Simulation summary

## rhombohedral Zn2V3MnO8 in R-3m, -1.5% (0001) biaxial strain
HSE06 hybrid DFT results
magnetic moment per atom: 0.7 Bohr magnetons per atom

## tetragonal Tl2MnSnTe4 in I-42m, +1% (001) biaxial strain
r2SCAN meta-GGA results
magnetic moment per atom: 0.0 Bohr magnetons per atom

## triclinic C8H28F6N2O4V2 in P-1
rVV10 results
magnetic moment per atom: 0.0 Bohr magnetons per atom

## tetragonal Co6BSnPb in P4/nmm
mTASK results
magnetic moment per atom: 1.0 Bohr magnetons per atom

## tetragonal Ca2CuFeO3Se in P4/nmm
r2SCAN meta-GGA results
magnetic moment per atom: 0.6 Bohr magnetons per atom

## hexagonal Gd3Zr2AlSn3 in P6_3/mcm
PBE+U results
magnetic moment per atom: 2.6 Bohr magnetons per atom

## trigonal VTe2 in P-3m1
rVV10 results
magnetic moment per atom: 0.4 Bohr magnetons per atom

## monoclinic FePd8Cu2 in C2/m, +2% (001) biaxial strain
DFT (PBEsol) results
magnetic moment per atom: 0.5 Bohr magnetons per atom

## monoclinic TaMoCo5Pt in C2
DFT (PBEsol) results
magnetic moment per atom: 0.2 Bohr magnetons per atom

## monoclinic RhCo2Ni8 in C2/m
MS-B86bl results
magnetic moment per atom: 0.9 Bohr magnetons per atom

## cubic NbV4Co in F-43m
r2SCAN meta-GGA results
magnetic moment per atom: 0.4 Bohr magnetons per atom

## tetragonal VCo2Pt in P4/mmm
DFT-LDA results
magnetic moment per atom: 0.2 Bohr magnetons per atom